{"formula": "CdHgSSe", "sg": "R3m", "case": "(11-20) facet, t_film = 6.4 Å", "xc": "DFT-PBEsol", "electron affinity χ [eV]": 4.38}